{"compound": "ZrPd2Si2", "space_group": "I4/mmm", "method": "LDA", "N(E) within ~0.2 eV of EF [states/eV per atom]": 0.534}
{"compound": "cubic BaF2", "space_group": "Fm-3m", "system": "+3% uniaxial strain along [110], other dimensions held", "method": "GGA-PBEsol", "mean nearest-neighbour distance [Å]": 2.679, "shortest center-to-vertex distance in the Ba coordination polyhedron [Å]": 2.679, "longest center-to-vertex distance in the Ba coordination polyhedron [Å]": 2.715}